DFT results

An O interstitial in HfO2 in Pca21 (charge +1, spin 1/2, about C1 symmetry, nucleus: O with 3 Hf at 2.06 to 2.15 Å, 2.55 Å from the atom with the most spin) was studied in HSE06 (remark: this charge is never the stable one; the electron may be partly the host's own), where its PAW-sphere p spin population of the atom equals 0.032 electrons.